Relaxed structures from a DFT study of one H2O molecule in amorphous Na2Si2O5

They can include metastable forms, forms that only their symmetry keeps from distorting, and reference structures, such as a clean host or a free molecule. Many lattices were held, and may come from another functional. Learned potentials proposed many of the starting structures, and made any amorphous part.

A cell of the film (24 Na, 60 O and 24 Si atoms), relaxed in r2SCAN+rVV10:
108
Lattice="11.9785 -0.1079 0.102 -0.11 11.6642 -0.7578 0.1004 -0.7561 10.7014" pbc="T T T"
O 4.656 5.885 -0.317
O 2.895 7.845 -0.325
O 9.979 9.907 -0.263
Na 1.31 10.477 -0.289
Si 8.453 9.391 -0.149
O 7.443 10.683 -0.034
Si 4.409 7.439 0.067
O 4.047 1.713 0.572
O 10.694 0.915 0.921
Na 8.138 4.077 0.914
O 2.127 4.28 0.91
O 9.688 6.154 0.941
Na 4.299 3.964 1.01
O 8.24 8.496 1.175
Na 0.265 2.701 1.264
Na 11.897 7.523 1.285
O 1.674 0.877 1.451
O 7.031 6.236 1.515
Si 8.524 6.93 1.682
O 4.722 7.579 1.67
O 0.548 9.755 1.699
Na 6.197 9.712 1.8
Si 3.159 1.166 1.855
Si 5.684 6.424 2.442
O 3.947 -0.154 2.501
Na 11.746 0.458 2.742
O 4.876 5.123 2.783
Na 10.719 4.832 2.93
O 3.371 2.318 3.043
Na 2.205 4.726 3.006
O 8.266 4.114 3.069
O 0.615 6.357 3.085
Si 0.894 9.944 3.213
O 8.796 7.131 3.287
Si 3.852 10.974 3.304
O 0.113 3.037 3.504
Na 5.98 3.333 3.636
O 2.501 10.049 3.589
O 5.117 10.123 3.678
O 6.153 7.254 3.785
O 0.234 11.333 3.815
Na 3.908 8.195 4.077
O 0.265 8.768 4.185
Si 0.57 7.16 4.44
Si 7.661 7.197 4.508
Si 8.35 4.269 4.643
Si 3.383 2.195 4.693
Na 10.026 8.831 4.813
O 3.792 0.631 5.046
Si 0.38 2.878 5.053
O 9.929 4.397 5.106
O 7.686 5.716 5.21
O 4.374 3.259 5.301
O 2.002 7.17 5.272
O 1.92 2.382 5.372
O 7.912 8.473 5.361
O 7.578 3.155 5.486
O 11.371 6.56 5.57
O 9.913 -0.496 5.936
O 11.412 1.662 5.94
Si 11.397 0.021 5.953
O 0.303 4.253 5.961
Na 5.927 9.234 6
Na 5.504 5.436 6.126
Si 10.94 5.095 6.194
Na 2.665 10.925 6.18
Na 8.901 1.514 6.329
O 3.718 8.836 6.337
Na 5.86 2.291 6.671
Si 2.419 7.989 6.655
Na 8.614 9.979 6.81
O 10.572 8.966 7.025
O 0.3 -0.395 7.165
Na 3.001 3.847 7.245
O 1.256 9.019 7.163
O 6.089 7.319 7.388
Si 11.857 9.764 7.379
Na 8.233 4.211 7.563
O 10.295 5.187 7.633
O 2.561 6.86 7.818
O 5.189 4.087 7.916
O 6.659 10.34 8.118
O 7.638 1.99 8.165
Na 4.593 9.429 8.423
Na 10.514 7.278 8.457
Si 6.72 7.106 8.794
O 5.167 1.227 8.862
O 11.774 10.383 8.92
Na 0.801 0.897 9.088
O 3.06 -0.398 9.178
O 2.142 4.775 9.204
O 7.046 5.513 9.153
O 8.166 7.808 9.202
O 2.816 2.268 9.324
Si 5.795 4.452 9.311
Si 1.933 6.395 9.263
Si 6.647 1.733 9.361
O 9.232 -0.699 9.617
O 0.457 6.826 9.616
Si 3.752 0.943 9.653
Na 11.068 4.695 9.692
Si 10.422 10.682 9.838
O 0.305 2.938 9.862
O 5.617 7.608 9.991
Si 7.637 -0.752 10.061
Si 1.812 3.408 10.094
O 6.362 3.162 10.189
O 7.201 0.75 10.555

A cell of the film (24 Na, 60 O and 24 Si atoms), relaxed in r2SCAN+rVV10:
108
Lattice="11.9785 -0.1079 0.102 -0.11 11.6642 -0.7578 0.1004 -0.7561 10.7014" pbc="T T T"
O 2.901 7.898 -0.352
O 4.662 5.934 -0.325
Na 1.364 10.493 -0.297
O 9.965 9.949 -0.237
Si 8.44 9.408 -0.137
Si 4.417 7.492 0.035
O 7.435 10.711 -0.04
O 4.052 1.734 0.572
O 2.185 4.273 0.93
O 9.781 6.309 0.911
O 10.53 0.969 0.969
Na 4.381 3.992 1.008
O 8.204 8.522 1.182
Na 0.34 2.749 1.315
Na 11.845 7.582 1.259
Na 8.762 2.446 1.393
O 1.674 0.909 1.46
O 7.028 6.261 1.51
Si 8.53 6.929 1.643
O 4.732 7.661 1.634
O 0.562 9.806 1.696
Na 6.206 9.706 1.848
Si 3.162 1.204 1.858
Si 5.686 6.502 2.412
O 3.943 -0.116 2.512
Na 11.749 0.467 2.733
O 4.826 5.241 2.792
Na 10.703 4.925 2.888
O 3.39 2.364 3.035
O 8.335 3.917 3.018
Na 2.401 4.914 2.977
O 0.651 6.375 3.082
Si 0.895 9.979 3.216
O 8.81 7.095 3.259
Si 3.85 11.026 3.319
O 11.925 2.836 3.604
Na 5.932 3.461 3.644
O 2.499 10.099 3.608
O 6.164 7.363 3.738
O 5.114 10.18 3.707
Na 3.907 8.241 4.081
O 0.27 8.79 4.174
Si 0.583 7.184 4.433
Si 7.662 7.16 4.459
O 0.325 -0.31 4.584
Si 8.355 4.195 4.584
Si 3.36 2.246 4.686
Na 10.061 8.771 4.896
Si 0.317 2.864 5.036
O 7.564 5.625 5.036
O 3.791 0.689 5.053
O 9.898 4.482 5.071
O 9.805 11.136 5.22
O 1.874 2.4 5.309
O 4.328 3.323 5.311
O 2.004 7.212 5.277
O 7.962 8.366 5.398
O 7.612 3.098 5.478
O 11.376 6.594 5.559
O 0.268 4.262 5.906
Si 11.39 0.015 5.982
O 11.399 1.656 6.003
Na 5.955 9.208 5.972
Na 5.486 5.478 6.144
Si 10.925 5.126 6.17
Na 2.692 10.941 6.183
Na 8.878 1.463 6.385
O 3.724 8.85 6.356
Na 5.849 2.321 6.671
Si 2.422 8.006 6.674
Na 8.619 9.92 6.827
O 10.595 8.972 7.113
O 0.314 -0.404 7.183
O 1.278 9.038 7.237
Na 3.022 3.918 7.269
O 6.119 7.327 7.362
Si 11.877 9.786 7.442
Na 8.244 4.191 7.574
O 10.298 5.196 7.618
O 2.558 6.839 7.8
O 5.207 4.12 7.921
O 6.653 10.346 8.095
O 7.64 1.999 8.185
Na 4.595 9.454 8.421
Na 10.5 7.256 8.501
Si 6.735 7.124 8.775
O 5.182 1.223 8.875
Na 0.819 0.964 9.018
O 11.771 10.471 8.972
O 3.055 -0.373 9.183
O 2.143 4.797 9.238
O 7.06 5.54 9.151
O 8.175 7.843 9.197
O 2.824 2.292 9.317
Si 5.813 4.478 9.323
Si 1.931 6.416 9.263
Si 6.648 1.775 9.386
O 9.221 -0.68 9.603
O 0.459 6.861 9.608
Si 3.759 0.964 9.653
Na 11.009 4.672 9.729
O 0.323 2.952 9.918
O 5.62 7.653 9.947
Si 10.388 10.716 9.854
Si 7.621 -0.751 10.038
Si 1.837 3.425 10.121
O 6.325 3.178 10.199
O 7.217 0.756 10.566

A cell of the film with one added H2O (2 H, 24 Na, 61 O and 24 Si atoms), relaxed in r2SCAN+rVV10:
111
Lattice="11.2105 -0.1747 -0.1091 -0.1745 11.1245 -0.1094 -0.1014 -0.1019 11.551" pbc="T T T"
Si 8.778 0.471 -0.064
Si 7.466 4.816 -0.09
O 6.657 6.346 -0.005
Na 0.559 1.315 0.346
Si 2.04 4.395 0.593
O 1.42 10.304 0.605
Na 5.813 2.767 0.664
Na 9.015 8.662 0.864
Na 9.847 3.55 1.172
O 1.14 3.327 1.341
O 5.997 8.652 1.253
O 7.626 4.197 1.366
Si 6.359 7.042 1.423
O 8.62 -0.002 1.554
O 2.721 5.458 1.679
Na 3.308 1.399 1.945
Na 0.687 6.757 2.036
O 10.962 8.587 2.038
Si 0.631 10.057 2.042
O 5.231 0.015 2.074
O 5.192 6.29 2.231
O 7.784 7.084 2.228
O 11.177 0.135 2.301
Si 5.485 9.703 2.449
O 4.657 3.67 2.526
Si 4.084 5.136 2.568
Si 9.623 0.572 2.714
O 9.647 2.116 3.027
O 4.242 8.852 3.103
O 1.862 10.091 3.117
Na 5.558 1.807 3.515
Na 8.224 3.874 3.483
O 9.935 6.116 3.457
Na 0.754 2.94 3.583
O 6.598 9.772 3.633
Si 8.436 6.812 3.705
Si 2.879 9.107 3.874
O 9.013 10.898 4.009
O 2.751 1.923 4.135
O 2.085 7.685 4.06
O 3.659 5.543 4.153
O 8.735 8.328 4.266
Na 10.983 8.384 4.401
O 1.036 5.402 4.519
Si 7.944 9.738 4.524
O 7.577 5.94 4.702
Si 2.372 6.258 4.823
Na 5.718 4.818 4.916
Si 10.644 5.485 4.882
O 7.006 2.807 5.111
O 10.03 4.042 5.115
Na 9.053 1.946 5.239
O 3.209 9.725 5.336
Si 3.227 1.859 5.619
O 4.851 1.473 5.788
O 10.531 6.633 5.967
H 10.752 3.055 6.111
O 0.546 9.872 6.105
O 7.637 9.909 6.062
Na 5.413 10.436 6.332
Si 6.214 2.27 6.392
O 2.651 6.586 6.39
Si 2.04 10.265 6.387
O 3.049 3.269 6.493
O 2.462 0.753 6.566
Na 8.357 4.699 6.61
Na 9.822 10.783 6.625
O 10.757 2.306 6.787
Na 8.463 7.717 6.905
O 5.559 3.652 7.095
O 6.944 1.391 7.484
H 10.296 2.796 7.524
Si 4.051 3.647 7.717
Na 0.031 8.137 7.719
O 2.518 9.646 7.807
Si 3.042 6.52 7.961
Na 1.055 1.331 8.176
O 3.852 5.159 8.244
O 9.407 9.164 8.34
O 8.032 6.104 8.423
O 4.064 7.685 8.432
Na 7.363 10.416 8.392
O 9.606 3.968 8.583
O 5.047 10.146 8.682
Si 3.744 9.278 8.803
O 10.257 0.55 8.863
O 3.888 2.616 8.924
O 1.728 6.567 8.885
Si 9.185 5.374 9.252
Na 5.963 5.828 9.252
Si 10.104 10.189 9.335
Na 5.646 1.267 9.413
Na 8.16 2.335 9.376
O 10.516 6.392 9.434
O 0.479 9.842 9.671
Na 10.855 2.71 9.908
O 1.644 1.937 10.162
Si 0.757 6.482 10.199
O 3.043 9.342 10.302
Si 3.152 2.342 10.416
O 6.569 3.837 10.384
O 7.296 0.374 10.689
Si 1.489 9.317 10.8
O 8.86 5.127 10.872
O 9.457 10.188 10.872
O 4.113 1.357 11.209
O 3.166 3.813 11.2
O 0.933 5.204 11.171
O 1.108 7.76 11.156
Na 5.11 10.552 11.249
O 9.524 1.716 11.419

A cell of the film with one added H2O (2 H, 24 Na, 61 O and 24 Si atoms), relaxed in r2SCAN+rVV10:
111
Lattice="11.2105 -0.1747 -0.1091 -0.1745 11.1245 -0.1094 -0.1014 -0.1019 11.551" pbc="T T T"
Si 7.464 4.852 0.003
O 6.684 6.387 0.045
Na 0.553 1.34 0.216
O 1.456 10.315 0.539
Si 2.031 4.421 0.559
Na 5.692 2.812 0.671
Na 9.016 8.679 0.714
O 1.125 3.341 1.291
Na 9.859 3.514 1.255
O 6.017 8.663 1.256
O 8.669 0.029 1.475
O 7.665 4.229 1.454
Si 6.363 7.059 1.471
O 2.706 5.466 1.662
Na 3.301 1.209 1.896
O 10.961 8.545 1.926
Si 0.644 10.012 1.951
O 5.244 0.001 2.065
Na 0.576 6.652 2.08
O 5.17 6.307 2.241
O 0.003 0.275 2.315
O 7.78 7.092 2.282
O 4.641 3.686 2.53
Si 5.479 9.69 2.451
Si 4.061 5.149 2.56
Si 9.67 0.515 2.684
O 1.856 10.036 3.046
O 9.78 2.039 3.072
O 4.226 8.822 3.062
Na 5.505 1.766 3.548
Na 0.981 2.755 3.555
O 9.893 6.031 3.56
Na 8.347 3.674 3.662
O 6.571 9.738 3.655
Si 8.381 6.729 3.76
Si 2.856 9.057 3.828
O 9.09 10.705 3.878
O 2.05 7.64 4.024
O 3.612 5.511 4.143
O 2.996 1.747 4.153
Na 10.923 8.354 4.33
O 8.662 8.226 4.381
Si 7.948 9.697 4.507
O 0.994 5.357 4.611
O 7.488 5.845 4.706
H 10.477 1.606 4.775
Na 5.689 4.628 4.769
Si 2.339 6.234 4.828
Si 10.617 5.479 5.021
O 7.015 2.689 5.111
O 3.215 9.681 5.279
O 9.959 4.089 5.42
O 10.935 1.866 5.609
H 10.63 2.899 5.557
Si 3.328 1.712 5.679
O 4.929 1.331 5.974
O 10.542 6.7 6.016
O 0.575 9.796 6.005
O 7.658 9.981 6.032
Na 5.395 10.226 6.173
Na 9.913 10.757 6.346
Si 6.285 2.221 6.435
O 2.677 6.599 6.373
Si 2.05 10.174 6.36
O 3.061 3.143 6.507
O 2.504 0.647 6.622
Na 8.116 4.813 6.653
Na 8.519 7.779 6.944
O 5.578 3.64 7.043
Na 9.235 2.268 7.148
O 7.081 1.53 7.62
Si 4.088 3.605 7.69
Na 0.095 8.193 7.698
O 2.516 9.436 7.73
Na 1.007 1.742 7.845
Si 3.039 6.48 7.944
O 3.823 5.105 8.203
O 9.514 9.29 8.235
Na 7.41 10.464 8.315
O 7.945 6.206 8.49
O 4.089 7.593 8.492
O 5.056 10.083 8.54
O 10.293 0.718 8.595
O 9.416 3.993 8.568
Si 3.768 9.208 8.743
O 1.698 6.508 8.827
O 3.972 2.606 8.929
Si 10.185 10.383 9.168
Na 5.583 1.126 9.35
Si 9.094 5.41 9.262
Na 5.876 5.878 9.361
O 10.474 6.365 9.388
Na 7.961 2.494 9.617
O 0.564 10.092 9.577
Na 10.796 2.857 9.875
O 1.592 2.077 9.975
Si 0.723 6.506 10.138
O 3.076 9.379 10.236
Si 3.108 2.365 10.352
O 6.49 3.91 10.507
O 7.271 0.392 10.672
Si 1.505 9.409 10.683
O 9.525 10.363 10.707
O 8.838 5.142 10.894
O 1.042 7.867 10.966
O 3.976 1.32 11.187
O 3.152 3.825 11.165
O 0.931 5.282 11.177
O 9.477 1.814 11.341
Na 5.097 10.551 11.26
Si 8.679 0.436 11.425

A cell of the film with one added H2O (2 H, 24 Na, 61 O and 24 Si atoms), relaxed in r2SCAN+rVV10:
111
Lattice="11.2105 -0.1747 -0.1091 -0.1745 11.1245 -0.1094 -0.1014 -0.1019 11.551" pbc="T T T"
Si 7.45 4.889 -0.012
O 6.525 6.337 0.08
Na 9.238 8.147 0.298
Na 0.535 1.338 0.409
Na 5.97 2.668 0.638
Si 2.039 4.402 0.581
O 1.428 10.315 0.62
Na 9.876 3.545 1.157
O 5.961 8.657 1.287
O 1.152 3.342 1.358
O 7.651 4.188 1.4
O 8.55 0.165 1.515
Si 6.311 7.06 1.507
O 2.746 5.454 1.66
Na 3.388 1.469 1.862
O 10.911 8.483 1.872
Si 0.542 9.985 1.987
O 5.267 0.051 2.063
Na 0.688 6.666 2.086
O 11.081 0.052 2.272
O 7.758 7.047 2.262
O 5.174 6.313 2.368
O 4.671 3.657 2.458
Si 5.438 9.724 2.451
Si 4.081 5.111 2.577
Si 9.576 0.601 2.706
O 4.132 8.909 3.018
O 9.727 2.133 3.071
O 1.682 9.988 3.164
Na 5.54 1.822 3.514
Na 8.266 3.88 3.52
O 9.892 6.048 3.522
Na 0.836 2.915 3.581
Si 8.419 6.817 3.741
O 6.498 9.719 3.692
Si 2.796 9.063 3.849
O 2.075 7.601 4.034
O 8.902 10.94 3.987
O 2.875 1.852 4.081
O 3.607 5.434 4.169
O 8.749 8.354 4.226
Na 10.992 8.327 4.356
Si 7.899 9.728 4.504
O 0.988 5.35 4.563
O 7.565 6.005 4.797
Si 2.343 6.191 4.835
Na 5.726 4.831 4.924
Si 10.603 5.445 4.964
O 6.992 2.807 5.075
Na 9.1 2.001 5.336
O 10.02 4.011 5.315
O 3.164 9.673 5.307
Si 3.292 1.801 5.585
O 4.901 1.394 5.837
O 10.508 6.638 6.005
O 0.523 9.824 6.08
O 7.626 9.862 6.055
Na 5.381 10.304 6.22
Si 6.254 2.258 6.382
O 3.108 3.229 6.412
O 2.633 6.57 6.388
Si 2.011 10.237 6.361
O 2.434 0.729 6.499
Na 9.785 10.562 6.582
H 0.141 3.716 6.675
Na 8.369 4.773 6.771
Na 8.433 7.737 6.902
O 5.572 3.618 7.112
O 7.075 1.444 7.462
O 0.421 3.577 7.604
Si 4.041 3.62 7.684
Na 0.039 8.124 7.743
O 2.502 9.638 7.784
H 10.839 3.836 7.963
Si 3.002 6.485 7.963
Na 1.177 1.486 8.152
O 3.839 5.133 8.216
O 9.405 9.165 8.36
Na 7.367 10.426 8.365
O 8.007 6.27 8.549
O 4.003 7.661 8.463
O 5.061 10.116 8.575
O 10.375 0.535 8.687
O 9.591 4.167 8.798
Si 3.743 9.282 8.768
O 3.829 2.58 8.879
O 1.67 6.512 8.865
Na 5.65 1.241 9.323
Na 5.916 5.855 9.312
Si 10.151 10.222 9.29
Na 8.158 2.438 9.376
Si 9.154 5.583 9.416
O 10.503 6.586 9.599
Na 10.895 2.598 9.746
O 0.489 9.809 9.682
O 1.681 1.798 10.241
Si 0.788 6.526 10.24
O 3.089 9.449 10.28
Si 3.167 2.311 10.413
O 6.662 3.908 10.396
O 7.303 0.416 10.624
Si 1.544 9.359 10.801
O 9.485 10.271 10.824
O 8.807 5.432 11.041
O 3.12 3.809 11.141
O 4.212 1.396 11.18
O 0.91 5.24 11.21
O 1.277 7.78 11.155
Na 5.153 10.56 11.24
O 9.532 1.771 11.318
Si 8.675 0.426 11.441

A cell of the film with one added H2O (2 H, 24 Na, 61 O and 24 Si atoms), relaxed in r2SCAN+rVV10:
111
Lattice="11.2105 -0.1747 -0.1091 -0.1745 11.1245 -0.1094 -0.1014 -0.1019 11.551" pbc="T T T"
Si 7.391 4.988 -0.008
O 6.419 6.394 0.058
Na 9.265 8.06 0.324
Na 0.557 1.411 0.461
O 1.444 10.317 0.63
Na 5.891 2.838 0.683
Si 2.078 4.433 0.663
Na 9.809 3.556 1.022
O 5.912 8.724 1.269
O 8.518 0.077 1.392
O 1.234 3.338 1.43
O 7.588 4.256 1.388
Si 6.278 7.132 1.487
O 2.767 5.501 1.736
O 10.939 8.474 1.85
Na 3.285 1.645 1.985
Si 0.532 9.997 1.986
O 5.242 0.106 2.101
Na 0.722 6.676 2.114
O 11.033 0.043 2.218
O 7.769 7.137 2.16
O 5.195 6.37 2.406
O 4.672 3.705 2.535
Si 5.401 9.766 2.459
Si 9.506 0.575 2.591
Si 4.106 5.171 2.651
O 9.596 2.125 2.87
O 4.081 8.947 2.974
O 1.64 10.031 3.196
O 9.929 6.136 3.42
Na 5.597 1.855 3.465
Na 8.192 3.919 3.491
Na 0.583 3.05 3.631
Si 8.434 6.86 3.635
O 6.455 9.707 3.705
Si 2.778 9.106 3.848
O 9.016 -0.17 4.002
O 2.53 2.006 4.11
O 2.079 7.646 4.064
O 3.651 5.504 4.246
O 8.754 8.383 4.175
Na 10.989 8.291 4.335
O 1.002 5.399 4.479
Si 7.883 9.738 4.475
O 7.578 6.024 4.657
Si 10.595 5.427 4.837
Si 2.334 6.227 4.848
O 10.031 3.97 5.029
Na 5.795 4.893 5.031
Na 9.092 2.001 5.097
O 6.936 2.75 5.07
O 3.195 9.724 5.295
Si 3.049 1.886 5.572
O 4.675 1.493 5.667
O 10.467 6.53 5.97
O 7.659 9.868 6.033
O 0.575 9.664 6.112
Si 6.052 2.236 6.289
Si 2.018 10.233 6.334
Na 5.415 10.427 6.263
O 2.537 6.572 6.427
O 2.271 0.743 6.481
O 2.911 3.249 6.526
Na 9.869 10.571 6.496
Na 8.455 7.602 6.774
O 5.453 3.61 7.044
Na 8.941 4.431 6.963
H 8.184 1.44 7.344
O 9.15 1.744 7.288
O 6.668 1.252 7.371
Si 3.963 3.622 7.703
Na 0.012 7.978 7.712
O 2.585 9.801 7.803
H 9.726 1.206 7.946
Si 2.936 6.469 7.991
O 3.81 5.142 8.235
O 9.453 9.124 8.272
Na 7.358 10.211 8.37
O 8.124 6.227 8.524
O 3.909 7.664 8.48
O 5.132 10.033 8.625
O 10.659 0.398 8.731
Na 1.657 0.595 8.682
Si 3.771 9.283 8.792
O 3.848 2.604 8.933
O 1.606 6.438 8.902
O 9.807 4.234 9.047
Na 5.981 5.851 9.206
Na 5.632 1.188 9.342
Si 10.221 10.077 9.278
Na 8.191 2.597 9.529
Si 9.228 5.637 9.514
Na 11.011 2.54 9.564
O 0.552 9.659 9.703
O 10.517 6.718 9.791
O 1.734 1.901 10.34
Si 0.809 6.523 10.332
O 3.126 9.507 10.3
O 6.65 3.984 10.389
O 7.367 0.373 10.477
Si 3.227 2.4 10.49
O 9.497 10.165 10.765
Si 1.611 9.306 10.865
O 8.742 5.572 11.11
O 4.261 1.452 11.229
O 9.581 1.693 11.225
O 3.188 3.891 11.217
O 1.447 7.728 11.228
Si 8.71 0.355 11.339
O 0.916 5.244 11.308
Na 5.218 10.608 11.292

A cell of the film with one added H2O (2 H, 24 Na, 61 O and 24 Si atoms), relaxed in r2SCAN+rVV10:
111
Lattice="11.2105 -0.1747 -0.1091 -0.1745 11.1245 -0.1094 -0.1014 -0.1019 11.551" pbc="T T T"
Si 7.272 4.94 0.023
O 6.351 6.368 0.151
Na 0.633 1.399 0.311
Na 9.201 8.06 0.322
Na 6.108 2.475 0.621
Si 2.306 4.395 0.55
O 1.412 10.256 0.637
Na 9.62 3.698 0.714
O 1.813 3.08 1.308
O 5.969 8.735 1.304
O 8.5 0.095 1.426
O 7.493 4.18 1.398
Si 6.264 7.138 1.567
O 2.808 5.495 1.685
Na 3.365 1.366 1.802
O 10.882 8.448 1.875
O 5.356 0.149 1.996
H 0.566 3.602 1.961
Si 0.473 9.977 1.989
O 11.006 0.055 2.179
Na 0.379 6.418 2.18
O 7.73 7.067 2.279
O 11.087 3.933 2.394
Si 5.42 9.82 2.434
O 5.127 6.496 2.514
Si 9.492 0.554 2.633
O 4.723 3.811 2.673
Si 4.096 5.247 2.69
H 10.48 3.197 2.765
O 4.024 9.089 2.894
O 9.499 2.082 3.007
O 1.565 10.057 3.212
Na 5.463 1.843 3.507
Na 8.205 3.884 3.502
O 9.829 6.127 3.631
Na 1.771 3.413 3.786
Si 8.33 6.815 3.794
Si 2.736 9.137 3.806
O 6.393 9.755 3.751
O 8.873 10.875 3.914
O 2.046 7.669 4.02
O 3.167 1.676 4.135
O 3.509 5.503 4.262
O 8.624 8.347 4.315
Na 10.898 8.269 4.358
Si 7.829 9.757 4.523
O 0.936 5.457 4.751
O 7.442 5.98 4.793
Na 5.718 4.672 4.872
Si 2.275 6.325 4.918
O 6.942 2.616 5.018
Si 10.501 5.416 5.047
Na 9.1 1.964 5.275
O 9.892 3.986 5.297
O 3.177 9.672 5.282
Si 3.363 1.669 5.687
O 4.918 1.263 6.135
O 10.328 6.561 6.136
O 0.559 9.65 6.128
O 7.6 9.966 6.072
Na 5.345 10.165 6.218
Si 6.308 2.197 6.416
O 3.115 3.165 6.389
Si 2.019 10.166 6.351
O 2.341 0.677 6.513
O 2.562 6.75 6.462
Na 9.852 10.51 6.553
Na 8.466 4.741 6.911
Na 8.369 7.691 6.896
O 5.624 3.632 7.012
O 7.197 1.532 7.539
Si 4.109 3.624 7.6
Na -0.013 7.97 7.796
O 2.578 9.694 7.811
Si 2.962 6.47 8.007
O 3.859 5.143 8.079
O 9.411 9.084 8.316
Na 7.409 10.457 8.331
O 8.018 6.294 8.621
O 3.941 7.625 8.588
O 5.118 10.036 8.641
O 10.544 0.389 8.665
Na 1.572 0.545 8.683
O 3.973 2.614 8.827
Si 3.769 9.255 8.831
O 1.638 6.335 8.92
O 9.58 4.159 8.962
Na 5.652 1.18 9.253
Na 5.881 5.893 9.296
Si 10.161 10.097 9.274
Na 8.091 2.518 9.444
Na 10.913 2.499 9.371
Si 9.122 5.576 9.521
O 0.507 9.676 9.72
O 10.506 6.54 9.8
O 1.748 2.089 10.132
Si 3.277 2.466 10.349
Si 0.809 6.4 10.338
O 3.087 9.48 10.321
O 6.562 3.959 10.392
O 7.316 0.461 10.573
O 9.436 10.174 10.766
Si 1.562 9.247 10.863
O 3.362 4.002 11.008
O 4.204 1.434 11.129
O 8.655 5.5 11.131
O 9.612 1.685 11.24
O 1.393 7.664 11.191
Na 5.208 10.572 11.207
O 0.968 5.11 11.315
Si 8.696 0.378 11.376

A cell of the film with one added H2O (2 H, 24 Na, 61 O and 24 Si atoms), relaxed in r2SCAN+rVV10:
111
Lattice="11.2105 -0.1747 -0.1091 -0.1745 11.1245 -0.1094 -0.1014 -0.1019 11.551" pbc="T T T"
Si 7.511 4.918 -0.07
O 6.625 6.398 -0.011
Na 9.23 8.046 0.125
Na 0.519 1.428 0.408
Si 2.032 4.516 0.541
O 1.385 10.355 0.492
Na 5.969 2.778 0.642
Na 9.889 3.549 1.201
O 5.966 8.688 1.189
O 1.153 3.455 1.332
O 8.472 0.25 1.412
O 7.719 4.264 1.367
Si 6.354 7.1 1.417
O 2.732 5.571 1.612
O 10.904 8.422 1.676
Na 3.41 1.544 1.842
Si 0.486 9.952 1.831
O 5.252 0.061 2.018
O 10.99 -0.02 2.13
Na 0.573 6.597 2.128
O 7.792 7.095 2.181
O 5.202 6.348 2.252
O 4.633 3.719 2.392
Si 5.397 9.714 2.366
Si 4.078 5.19 2.499
Si 9.518 0.568 2.623
O 4.052 8.899 2.846
O 9.805 2.075 3.028
O 1.606 9.984 3.03
Na 5.553 1.826 3.478
O 9.906 6.073 3.498
Na 8.401 3.753 3.624
O 6.402 9.634 3.648
Na 0.983 3.028 3.681
Si 8.404 6.79 3.669
Si 2.738 9.076 3.705
O 8.826 10.833 3.817
O 2.016 7.631 3.97
O 3.014 1.848 4.084
O 3.614 5.515 4.09
O 8.694 8.311 4.223
Na 10.931 8.417 4.279
Si 7.83 9.687 4.428
H 10.466 1.707 4.528
O 0.996 5.358 4.553
Na 5.714 4.753 4.746
O 7.513 5.967 4.677
Si 2.338 6.235 4.775
O 6.955 2.827 4.991
Si 10.611 5.51 4.978
O 3.133 9.73 5.143
H 0.251 0.765 5.237
O 11.038 1.451 5.318
O 9.948 4.138 5.366
Si 3.387 1.825 5.602
O 4.972 1.387 5.909
O 10.605 6.776 5.934
O 0.487 10.047 5.906
O 7.55 9.871 5.971
Na 5.327 10.253 6.023
Si 2.009 10.296 6.212
Si 6.361 2.263 6.345
O 2.681 6.627 6.313
O 3.186 3.276 6.393
Na 9.602 10.869 6.399
O 2.524 0.758 6.514
Na 8.143 4.806 6.606
Na 8.486 7.801 6.827
Na 9.979 2.611 6.984
O 5.678 3.624 7.112
O 7.233 1.524 7.44
Si 4.147 3.676 7.646
O 2.42 9.592 7.626
Na 0.036 8.299 7.65
Si 3.043 6.515 7.885
O 3.96 5.212 8.116
O 9.398 9.352 8.214
Na 7.298 10.482 8.223
Na 1.379 0.89 8.417
O 8.025 6.253 8.419
O 3.971 7.726 8.436
O 4.985 10.212 8.369
O 10.357 0.745 8.593
O 9.617 4.115 8.632
Si 3.698 9.352 8.627
O 1.699 6.394 8.757
O 3.859 2.684 8.869
Na 5.64 1.299 9.235
Si 9.182 5.53 9.247
Si 10.101 10.408 9.168
Na 5.96 5.882 9.268
Na 8.12 2.504 9.396
O 10.506 6.577 9.42
O 0.486 10.058 9.527
Na 10.936 2.786 9.813
Si 0.783 6.553 10.096
O 3.052 9.628 10.124
O 1.69 1.96 10.229
Si 3.192 2.449 10.398
O 6.649 3.938 10.384
O 7.282 0.483 10.519
Si 1.508 9.481 10.635
O 9.467 10.379 10.706
O 8.862 5.393 10.89
O 1.249 7.895 10.873
O 3.133 3.948 11.107
O 4.209 1.506 11.168
O 0.896 5.342 11.163
Na 5.15 10.665 11.2
O 9.506 1.853 11.263
Si 8.642 0.508 11.358
